Simulation summary

With LDA, we obtain for tetragonal (P42/nmc) ZrO2 doped with Ca on 3.12% of the cation sites, with compensating vacancies on 1.56% and uncompensated vacancies on 3.12% of the O sites (fully relaxed, single Zr31CaO61 SQS) (remark: the same calculation in r2SCAN+rVV10 missed its lab check) an energy referenced to the polar Pca21 structure of -9.4 meV per formula unit.

Calculations on the reaction Pt(CH3)2(cod)(g) + 1/2 CH3OH(g) → Pt(s) + 5 C2H2(g) + 1/2 CO(g) + 5 H2(g) (cod: 1,5-cyclooctadiene) with RPBE//rev-vdW-DF2 (remark: this method missed its lab check, putting depositions too far uphill) yield a reaction energy (electronic) of 12.15 eV, a Gibbs free energy change at 200 °C for gaseous reactants and products each at 1 bar of 4.32 eV, a Gibbs free energy change at 300 °C for gaseous reactants and products each at 1 bar of 2.99 eV and a Gibbs free energy change at 400 °C for gaseous reactants and products each at 1 bar of 1.65 eV.

Calculations on Ni_3/CH3–Si(111) (one CH3 on each top-layer Si atom) (most stable cluster geometry obtained, surface reaction not included) with GGA-PBEsol (remark: the same calculation in r2SCAN+rVV10 missed its lab check; an atom lies within the surface; may include a change of the surface itself; the lowest form lies wholly beneath the top layer; a much lower form may have been missed; a cluster fell apart in this method; the flat form isn't level) yield a single-atom removal energy, referenced to an isolated adatom on the surface of 0.41 eV.

With r2SCAN+rVV10, we obtain for the reaction O-Ti(OMe)3* + H2O → O-Ti(OH)(OMe)2* + MeOH (co-reactant's ligand exchange; following O-H* + Ti(OMe)4 → O-Ti(OMe)3* + MeOH; the grafted Ti is bonded to one O and one OH of the surface) on (101) face of α-cristobalite (SiO2) bearing 4.9 single silanols (≡Si–OH) per square nanometre (1.63 nm² surface cell) a TS bond length of the new Ti-O bond of 2.06 Å, a H-O distance at the transition state (a bond that the reaction forms, shorter of two) of 1.15 Å, a H-O distance at the transition state (a bond that the reaction forms, longer of two) of 1.42 Å, a transition-state O-H bond length, shorter of the two bonds broken of 1.05 Å, an interatomic O-H distance at the TS for the longer of two bonds that break of 1.27 Å and a saddle-point distance R(Ti···O) of the bond broken in the reaction of 2.08 Å.

Calculations on a Zn atom (bonded to 4 O at 1.95 to 2.02 Å) in amorphous Ga-Zn oxide (Ga:Zn = 1:2) (defect-free, quenched sample 6) with r²SCAN (remark: such values missed their lab check; a learned potential made the glass) yield a ⁶⁷Zn quadrupolar coupling constant C_Q of 22.0 MHz and an EFG asymmetry parameter η of 0.30.

With r²SCAN, we obtain for an O atom (bonded to 2 Ga and 1 Zn; 3.56 Å from the defect) at an O vacancy holding one H (charge +1; as H on metal; the missing O was bonded to 1 In and 2 Ga; nearest metals Ga at 1.8 Å, Ga at 2.2 Å, In at 3.3 Å, In at 3.4 Å and Ga at 3.5 Å) in amorphous mixed oxide of indium, gallium and zinc in the atomic proportions 1:2:1 (remark: such values missed their lab check; a learned potential made the glass) a ¹⁷O quadrupolar coupling constant C_Q of 5.25 MHz and an EFG asymmetry parameter η of 0.12.

Calculations on a single Ni interstitial in amorphous SiOₓ, x = 1.75 (charge state q = 0, lowest-energy site per supercell, averaged over supercells) with DD-PBE0 on r2SCAN geometries (remark: not checked against measurements; the glass is a bond-switching model) yield a solution energy relative to a free Ni atom of -0.32 eV.

With GGA-PBEsol, we obtain for a single Fe adatom on monolayer 1T-HfS2 (remark: the same calculation in r2SCAN+rVV10 missed its lab check on barriers) an adatom migration barrier for hopping in the most favorable direction of 1.420 eV.

Calculations on Si on P's site at the P core of the 30° Shockley partial in AlP (space group F-43m) (Burgers vector 1/6⟨112⟩, line along ⟨110⟩, glide plane (111), core structure: glide set, with its core atoms paired along the line, one defect per 15.5 Å of line) with r²SCAN (remark: not checked against measurements) yield a (+1/0) transition level above the bulk valence band maximum for the defect in bulk material of 0.05 eV and a (0/-1) transition level above the bulk valence band maximum for the defect in bulk material of 0.49 eV.

With r2SCAN with HSE06 band edges, we obtain for an interstitial Fe atom in trigonal lithium niobate (remark: a lower state may be missing; less sure for a partly filled d or f shell; the host's gap is unsure; the guest may have taken a host atom's site) a (5+/3+) CTL above the VBM of 1.50 eV, a (5+/3+) CTL below the CBM of 3.53 eV, a (3+/2+) CTL above the VBM of 3.29 eV, a (3+/2+) CTL below the CBM of 1.74 eV, a (2+/+) CTL above the VBM of 4.16 eV and a (2+/+) CTL below the CBM of 0.87 eV.

With G0W0@ωB97X-D3(BJ)//ωB97X-D3(BJ), we obtain for gaseous SiH2(tBu) (name: (tert-butyl)dihydridosilicon) (remark: not checked against measurements) a binding energy of occupied level 7 counted down from the HOMO, degenerate levels counted once of 12.4 eV, a binding energy of occupied level 8 counted down from the HOMO, degenerate levels counted once of 13.3 eV, a binding energy of occupied level 9 counted down from the HOMO, degenerate levels counted once of 13.9 eV, a binding energy of occupied level 10 counted down from the HOMO, degenerate levels counted once of 15.0 eV, a binding energy of occupied level 11 counted down from the HOMO, degenerate levels counted once of 15.3 eV and a binding energy of occupied level 12 counted down from the HOMO, degenerate levels counted once of 16.9 eV.

Calculations on the reaction Al(C2H5)3* → Al(C2H5)2* + C2H5* on Al-terminated γ-TiAl(110) precovered with 6.6 C2H5 per nm² (1.37 nm² cell) with optB88-vdW//rev-vdW-DF2 (remark: the same calculation in rev-vdW-DF2 missed its lab check on clean surfaces' barriers; the barrier may be too high, as the path starts above the reactants' lowest state; the saddle has no imaginary mode on a rigid slab; the surface itself rearranges; the layer rearranges into a higher form than its reference, and a lower one may exist; may include a further rebuilding of the surface; it binds differently on the clean surface) yield a change in apparent activation energy relative to the clean surface, both measured from the gas phase of 3.61 eV.

With r2SCAN on HSE06 geometries, we obtain for Si on B's site next to a vacancy of B in BN (space group F-43m) (charge -1, spin 1/2, about Cs symmetry, nucleus: N with 3 B at 1.47 to 1.48 Å, 2.8 Å from the atom with the most spin, mean of 2 alike) a ¹⁴N nuclear quadrupole coupling constant of -2.94 MHz and a Voronoi atomic spin population ρ of 0.051 electrons.

With r²SCAN, we obtain for α-Ga2O3 (R-3c) doped with Ti on 6.25% of the Ga sites (2.6×10²¹ cm⁻³) (periodic neutral doping, host r2SCAN lattice, site symmetry 1, without spin-orbit coupling) (remark: not checked against measurements; another form is close in energy, and other methods may prefer it; one dopant per cell can't show mixed charge states) a free-carrier-to-dopant ratio n_free/N_dop (carriers in host bands) of 0.00.

With rev-vdW-DF2//r2SCAN+rVV10, we obtain for the removal of one surface atom as MoBr5(g) on Br-covered Mo(100) at a coverage of 15.2 Br atoms/nm², starting from the clean surface (surface unit cell of 0.79 nm²) (remark: not checked against measurements; a rebuilt layer, which a real surface needn't reach; an upper bound; r2SCAN+rVV10's magnetism here may be an artefact) a minimum removal energy over the sites sampled, any ligands coming from the surface of 1.50 eV.

Calculations on Mg and Hf co-doped wurtzite AlN (16.7% and 16.7% of cation sites, respectively) (biaxially strained (-2%) (0001) film, single Al32Mg8Hf8N48 SQS, coherent polarization reversal through the layered hexagonal phase) with r²SCAN (remark: the same calculation in r2SCAN+rVV10 missed its lab check; real films switch at far lower fields) yield a forward intrinsic coercive field (maximum-slope estimate from the switching path) of 33.0 MV/cm and a homogeneous-switching coercive field from the path's steepest slope, backward of 32.7 MV/cm.

Calculations on a Zr atom (in C7H11NZr; bonded to N and 5 C, and to 4 O of the surface) of the adsorbed product of the step O-H* + O-Zr(C5H5)(NMe2)2* → (O)2Zr(C5H5)(NMe2)* + HNMe2 (earlier: ZrCp(NMe2)3 binds at O-H and loses NMe2 as HNMe2) on hydroxylated monoclinic HfO2(-111), with 2.3 terminal OH and 2.3 bridging OH per nm² (coverage 0.76 per nm²) with HSE06 ΔSCF on r2SCAN+rVV10 geometries (remark: not checked against measurements; the product may have lower forms; less sure for a transition metal in a compound) yield a Zr 3d5/2 core-level binding-energy shift relative to Zr bonded to 3 N and 5 C in gaseous ZrCp(NMe2)3 of 0.48 eV.

With PBEsol ΔSCF on r2SCAN+rVV10 geometries, we obtain for an O atom (in OH; bonded to H, and to 2 W of the surface; donating an H bond to O) of reacted BuPO3H2 (split into C4H10O2P (on W) and OH (on W)) on uncovered (110) face of tungsten (at a coverage of 0.67/nm²) (remark: its lab check passed, but had no case like this; other products may be lower) an O 1s core-level binding energy (CLBE, Fermi-level reference, aligned to one measured peak) of 531.52 eV.

With transition-state theory on r2SCAN+rVV10, we obtain for the reaction GaCl3(g) → GaCl2* + Cl* (dissociative adsorption; GaCl2 goes to the As atom and Cl to the Ga atom) at the two atoms of one dimer (bare Ga and bare As) on clean GaAs(001)-c(4×4)α surface (central dimer of the block, 1.28 nm² surface cell) (remark: this method missed its lab check on barriers) a log10 of the surface reaction rate constant in s⁻¹, starting from the adsorbed state, at 400 °C of 9.5, a log10 of the surface reaction rate constant in s⁻¹, starting from the adsorbed state, at 550 °C of 10.1 and a log10 of the surface reaction rate constant in s⁻¹, starting from the adsorbed state, at 700 °C of 10.5.

Calculations on a Re-on-Ti substitution in titanium trialuminide (space group I4/mmm, No. 139) (chemical-potential range limited by precipitation of the pure elements or by vacancies forming spontaneously, without other compounds as competing phases) with optB86b-vdW on r2SCAN geometries (remark: not checked against measurements) yield a solution energy of Re under Ti-rich conditions, relative to bulk Re of 0.58 eV and a solution energy of Re under Al-rich conditions, relative to bulk Re of -1.04 eV.

With ωB97X-D3(BJ), we obtain for the gas-phase protolysis BCl3 + PH3 → BCl2PH2 + HCl a reaction entropy change ΔS at 298 K and a pressure of 1 bar of 8.2 J/(mol K) and a zero-point vibrational energy contribution to the heat of reaction of -1.3 kJ mol⁻¹.

With PBEsol on HSE06 geometries, we obtain for a Cd-on-Ge substitution in argutite (germania) (charge 0, spin 1, about D2h symmetry, nucleus: Ge with 6 O at 1.87 to 1.89 Å, 3.46 Å from the atom with the most spin, mean of 4 alike) (remark: not a gapped ground state in this method; the isotropic part lacks core polarization) an isotropic hyperfine coupling A_iso of the ⁷³Ge nucleus of 1.44 MHz and an anisotropic ⁷³Ge hyperfine coupling constant b (A∥ = a + 2b) of -0.08 MHz.

Calculations on interstitial hydrogen near the interfaces of Si3N4 with the two polar faces of Al0.25Ga0.75N (N-face (000-1) Al0.25Ga0.75N/Si3N4 interface 2, 5.8 Å on the Al0.25Ga0.75N side, bonded to 1 N in charge state +1, to 3 Al in charge state -1) with TASK (remark: one site in one model; one charge is only metastable; the H stays a proton, with its electrons on the stack's own atoms; the same calculation in HSE06 missed its lab check) yield a (+1/0) charge transition level above the VBM of Al0.25Ga0.75N of 4.30 eV.

Calculations on polar o-phase (Pca21) Hf0.5Zr0.5O2 containing uncompensated O vacancies at a site concentration of 3.12% (εxx = εyy = 0% referred to the polar phase's (111) plane, this phase's own lowest-energy orientation, one SQS realization, Hf16Zr16O62) with r2SCAN+rVV10 yield a volume per cation site of 33.37 Å^3 and a σin-plane, mean (+ tensile, − compressive) of 0.1 GPa.